DFT results

crystal; symmetry; system; theory; remark; result
amorphous InGaZnO_x (In/Ga/Zn molar ratio 1/1/2); -; "O atom (neighbours Zn at 1.88 Å (which has 4 O), Zn at 2.02 Å (3 O), Zn at 2.05 Å (4 O), In at 2.24 Å (5 O); 2.55 Å from the defect) at interstitial H (charge 0; as H on metal; nearest metals Zn at 1.6 Å, Zn at 2.1 Å, Zn at 2.8 Å, Zn at 3.2 Å and In at 3.3 Å)"; LAK on r2SCAN geometries; "a learned potential made the glass; the structure isn't a minimum in HSE06; this form is never the stable one in HSE06"; "integrated s spin density within the atom's PAW sphere 0.006 electrons; p-orbital spin population in the atom's PAW sphere 0.131 electrons"
gas-phase dissociative electron attachment e⁻ + PhOMe → Ph + OCH3⁻; -; parent molecule: anisole; B2GP-PLYP-D3(BJ)//ωB97X-D3(BJ); not checked against measurements; minimum energy thermochemically required for the reaction at 0 K 2.79 eV
gas-phase reaction Hacac → CH3CCC(CH3)O + H2O; -; Hacac: acetylacetone (enol); ωB97M-V//PBE0-D3(BJ); not checked against measurements; reaction enthalpy at 298 K 183.9 kJ/mol
a-AlOF; -; reaction Al* + 3 F* + PMe3(g) → Al vacancy + AlF3(PMe3)(g) at a top Al atom (originally bonded to 4 F and 2 O), in a rebuilt form of the surface, 1.39 nm² cell; HSE06-D3(BJ)//r2SCAN+rVV10; "not checked against measurements; one site of one small amorphous model"; overall reaction energy per atom removed 3.61 eV
Si; -; Bᵢ, charge +1, C3v symmetry, atom: the defect's B, with 5 Si as neighbours; DFT-r2SCAN; -; "largest eigenvalue of the on-site force-constant matrix (all other atoms held fixed) 18.5 eV/Å²; intermediate principal value of the onsite force-constant tensor Φii (all other atoms clamped) 6.36 eV/Å²; lowest eigenvalue of the single-atom Hessian (all other atoms frozen) 6.33 eV/Å²"
transition state of the gas-phase reaction Hf(CH3O)3Cp + Si(OH)(NH2)3 → Hf(OSi(NH2)3)(CH3O)3 + CpH; -; "singlet path; second reactant: a molecular model of a silanol on nitride; surface modeled: silicon nitride"; ωB97X-D3(BJ); another of the model's groups binds in the highest saddle, which may lie too low; "forming H–C bond length 1.38 Å; Mayer bond order (MBO) of the H–C bond being formed 0.50"
the reaction TaCp(CO)2* → TaCp(CO)* + CO* on Si-terminated TaSi2(10-12); -; -; harmonic transition-state theory on r2SCAN+rVV10//rev-vdW-DF2; "the same calculation in rev-vdW-DF2 missed its lab check on barriers; the surface itself rearranges; the barrier may be too low, as DFT didn't follow the whole path"; "log₁₀ of the forward rate constant kf (s⁻¹) at 200 °C 6.6; log₁₀ of the forward rate constant kf (s⁻¹) at 300 °C 7.8; log₁₀ of the forward rate constant kf (s⁻¹) at 400 °C 8.7; 300 °C reverse rate constant per site at unit coverages, log10(k/s⁻¹) 2.2"
gas-phase ion-pair formation e⁻ + Mo(NtBu)Me2 → Mo(NtBu)Me⁺ + CH3⁻ + e⁻; -; -; B2GP-PLYP-D3(BJ)//ωB97X-D3(BJ); "not checked against measurements; spin-contaminated"; minimum energy thermochemically required for the reaction at 0 K 9.00 eV
TiN; -; vacancy-mediated P diffusion on the N sublattice, path: the lowest for long-range travel; DFT-PBEsol; "a rival form or path lies close; not checked against measurements"; "lowest principal component of the activation elastic dipole tensor, transition state minus the orientation average of the ground state (positive if the crystal expands) 4.5 eV; intermediate principal component of the activation elastic dipole, saddle point minus orientation-averaged ground state (positive if it expands the crystal) 8.9 eV; largest eigenvalue of ΔPij = Pij(saddle) − ⟨Pij(ground state)⟩ averaged over orientations (positive for lattice expansion) 22.6 eV"
Al₃Sc thermal ALD on Al/Sc-terminated Al₃Sc(111) using sequential ScCl₃, Al(N(CH₃)₂)3 and H₂ pulses; -; doses: 10 Pa for 2 s then 100 Pa for 10 s then 100 Pa for 10 s, with 5 s purges; a mean-field microkinetic model on rev-vdW-DF2 (worse than guessing on published processes); "this model missed its lab check; saturation is unsure, as dense layers rebuild the surface; no growth of Al3Sc, with solid C favoured; that may be false, as this functional puts deposition too far uphill"; "net Al growth per cycle at 400 °C 0.14 atoms/nm²; net Sc growth per cycle at 400 °C 0.046 atoms/nm²"
PtCl(CO)/PtSi(011), Si-terminated, axes b < a < c; -; -; rev-vdW-DF2; this method missed its lab check; E_form (ref. Pt(s), CH₄(g), H₂O(g), HCl(g), H₂(g)) 0.38 eV
beryllium- and silicon-codoped wurtzite AlN, with 25% and 25% of cation sites occupied, respectively; -; stress-free, one quasi-random Al24Be12Si12N48 cell; r2SCAN+rVV10; -; "effective CN of N 3.8; average bond length of N 1.815 Å"
hydroxylated monoclinic ZrO2(-111), with 4.5 bridging OH per nm²; -; reaction O-H* + HfCp(OMe)3 → O-Hf(OMe)3* + CpH (HfCp(OMe)3 = (cyclopentadienyl)trimethoxohafnium), 1.33 nm² cell; r2SCAN+rVV10; "this method missed its lab check on barriers; includes a rearrangement of the surface"; activation barrier from the adsorbed state 0.88 eV
bare NiSi(010), in the setting Pnma, whose b is the shortest axis; -; "surface Ni atom (bonded to H and 5 Si, and to Ge of the adsorbate; 0.2 Å above the adsorbate-free surface's top heavy atom) beside intact adsorbed GeH4, coverage 0.89 per nm²"; r2SCAN ΔSCF on r2SCAN+rVV10 geometries; "its lab check passed, but had no case like this; the thin slab distorts; the surface is metastable, as it has a lower form; partly dissociated, with a bond stretched by over 18%; its calibration, in a metal, may not carry over; at best metastable, as a reacted form is lower"; Ni 2p3/2 binding energy (referenced to the Fermi level, calibrated to one measured line) 853.26 eV
rutile (TiO₂); -; Be_{Ti}; DD-RSH-CAM; -; "E(2+/+) - E_VBM 1.36 eV; E_CBM - E(2+/+) 2.72 eV; E(+/2-) - E_VBM 1.42 eV; E_CBM - E(+/2-) 2.65 eV"
bare Ru(0001) surface; -; "reaction [C11H19O2]* + Ru(tmm)(CO)3 → [C11H19O2]Ru(tmm)(CO)2* + CO (Ru(tmm)(CO)3 = tricarbonyl(trimethylenemethane)ruthenium) at a full inhibitor layer of 2,2,6,6-tetramethyl-3,5-heptanedione (enol) (bound by Hthd → C11H19O2* + ½ H2; 1.9 per nm²), 1.57 nm² cell"; optB88-vdW//r2SCAN+rVV10; not checked against measurements; "reaction energy to the adsorbed products, relative to the separated reactants 0.98 eV; reaction energy from the separated reactants to the separated products 1.25 eV"
Pt₂LuSi₂; I4/mmm; -; r2SCAN + SOC; "not checked against measurements; the lattice has imaginary phonons at 295 K in one or more functionals"; "Sharvin conductance per unit area through the (001) plane 0.651 ×10¹⁵ S/m²; Sharvin conductance per unit area through the (100) plane 0.567 ×10¹⁵ S/m²; Sharvin conductance per unit area through the (110) plane 0.569 ×10¹⁵ S/m²; Sharvin conductance per unit area through the (101) plane 0.595 ×10¹⁵ S/m²; Sharvin conductance per unit area through the (111) plane 0.585 ×10¹⁵ S/m²; ⟨G/A⟩ in the ballistic limit, averaged over all plane normals 0.611 ×10¹⁵ S/m²"
ZnGaInO₄; P2/m; (Ga_{Zn}–N_{O}) defect complex, Ga and Zn ordered in rows, charge +1, spin 1/2, on the O site with 2 Ga and 2 Zn at a mean 2.03 Å, about Cs symmetry, nucleus: O with 2 Ga at 1.89 to 2.17 Å and 2 Zn at 1.96 to 1.99 Å, 2.79 Å from the atom with the most spin, mean of 2 alike; DFT-HSE06; -; "principal component of A(¹⁷O) with the smallest absolute value -5.70 MHz; intermediate-magnitude principal value of the ¹⁷O hyperfine tensor -5.90 MHz; ¹⁷O A-tensor eigenvalue of largest magnitude -22.4 MHz; core spin-polarisation contribution to A_iso(¹⁷O) 4.25 MHz"
Be₁₇Ta₂; R-3m; r2SCAN structure; r2SCAN + Boltzmann transport with a constant mean free path; not checked against measurements; "three-axis average of the transverse orbital MR at a field-mean free path product of 100 T nm 1.7 %; three-axis average of the transverse orbital MR at a field-mean free path product of 1000 T nm 44 %; three-axis-averaged longitudinal orbital magnetoresistance at Bλ = 100 T·nm 1.1 %; three-axis-averaged longitudinal orbital magnetoresistance at Bλ = 1000 T·nm 35 %"
the gas-phase reaction LaCl2(SMe) → LaCl2 + SMe; -; -; a collision-limit estimate on CCSD(T)//PBE0-D3(BJ); not checked against measurements; "log10 of an upper bound on the high-pressure rate constant in s⁻¹ at 200 °C -22.0; log10 of an upper bound on the high-pressure rate constant in s⁻¹ at 300 °C -15.0; log10 of an upper bound on the high-pressure rate constant in s⁻¹ at 400 °C -10.1"
bare Mo(110) surface; -; "reaction C4H9S* + H2O → BuSH + OH* at a full inhibitor layer of butanethiol (bound by BuSH → C4H9S* + ½ H2; 5.9 per nm²), 1.54 nm² cell, gas at 10 Pa"; transition-state theory on rev-vdW-DF2//r2SCAN+rVV10; "r2SCAN+rVV10 missed its lab check on layers' densities and losses; a higher saddle may lie on the way"; "common logarithm of the rate coefficient for the reverse process (per second) at 250 °C 11.9; decadic logarithm of the reaction probability per incident molecule at 250 °C -11.9"
the gas-phase reaction Co(acnac)2 → Co(acnac) + acnac; -; acnac: 4-methylamino-3-penten-2-onato; r2SCAN-D4//PBE0-D3(BJ); "not checked against measurements; a ground state's spin is unsure"; enthalpy of bond dissociation at 298 K 419.6 kJ/mol
N/NiAl(110) adlayer system with atomic N on the mixed Al/Ni termination; -; 0.94 nm² cell; rev-vdW-DF2; "not checked against measurements; the surface itself rearranges; lies above a mixture of thinner and denser layers in rev-vdW-DF2"; mean formation energy per adsorbate at 8.5 per nm², against N₂(g) -0.14 eV
two-atom system of uncharged Y and Pb in free space; -; lowest electronic state found, head-on collision, by centre-of-mass energy; scalar-relativistic LDA; not checked against measurements; "r_min at 300 eV 0.987 Å; r_min at 1000 eV 0.736 Å; r_min at 3000 eV 0.534 Å"
In in place of one Si atom 3.1 Å below the Ni-terminated δ-Ni2Si(100) surface; -; axes b < a < c; RPBE on rescaled rev-vdW-DF2 geometries; the same calculation in rev-vdW-DF2 missed its lab check on pure metals; E_segr from a like site at 3.5 Å depth to this site (negative if exothermic) 0.05 eV
antipolar o-HfO₂ (Pbca) doped with 3.12 cat.% Ta and with N on 1.56% of the anion sites; -; stress-free, one quasi-random Hf31TaO63N cell; r2SCAN+rVV10; -; "effective CN of Ta 6.8; average bond length of Ta 2.067 Å; effective CN of Hf 6.9; average bond length of Hf 2.135 Å; effective CN of N 3.8; average bond length of N 2.102 Å"
bare Cu(111) surface; -; "reaction [C4H10O3P]* + HfCl4 → Cl* + [C4H10O3P]HfCl3* at a full inhibitor layer of butylphosphonic acid (bound by BuPO3H2 → PC4H10O3* + ½ H2; 5.4 per nm²), 1.48 nm² cell"; optB88-vdW//r2SCAN+rVV10; "not checked against measurements; includes a rearrangement of the surface"; reaction energy to the adsorbed products, relative to the separated reactants 0.02 eV
Ru₂LuSi₂; I4/mmm; r2SCAN structure; DFT-HSE06; -; "ρ₀λ product along a (constant mean free path approximation) 16.4 ×10⁻¹⁶ Ω m²; ρλ along the c axis at constant λ 10.2 ×10⁻¹⁶ Ω m²; ρλ (constant λ, from direction-averaged σ) 13.6 ×10⁻¹⁶ Ω m²"
tetragonal (P42/nmc) Hf0.5Zr0.5O2 with Y on 6.25% of the cation sites, compensating vacancies on 1.56% of the O sites and uncompensated vacancies on 1.56% of the O sites; -; stress-free, one quasi-random Hf15Zr15Y2O62 cell; DFT (LDA); not checked against measurements; "short lattice constant of the pseudocubic cell 5.032 Å; pseudocubic lattice parameter bpc, with apc ≤ bpc ≤ cpc 5.038 Å; longest pseudocubic lattice constant 5.087 Å"
gas-phase insertion Co(tmeda)Cl2 + SiCl2 → Co(SiCl3)(tmeda)Cl; -; tmeda: tetramethylethylenediamine; ωB97M-V//ωB97X-D3(BJ); this method missed its lab check on transition metals' reaction enthalpies; "enthalpy of reaction at 298 K -125.5 kJ/mol; Gibbs free energy change for the reaction at 100 °C and 1 bar -58.6 kJ/mol; Gibbs free energy change for the reaction at 200 °C and 1 bar -39.7 kJ/mol; Gibbs free energy change for the reaction at 300 °C and 1 bar -20.8 kJ/mol; Gibbs free energy change for the reaction at 400 °C and 1 bar -1.9 kJ/mol"
added Cu atom in a-HfO₂; -; charge +2, Fermi level at mid-gap, mean over cells' lowest sites; PBEsol on r2SCAN geometries; "not checked against measurements; a learned potential made the glass; the glass settled further in some cells"; "solution energy referenced to bulk Cu 1.77 eV; dissolution energy with respect to a free Cu atom -2.30 eV"
Ti/1T-PtS₂ monolayer with one upper-face S monovacancy (one Ti atom, no substrate); -; where it lands from above; r2SCAN+rVV10; this method missed its lab check; out-of-plane position relative to the sheet centre plane 1.19 Å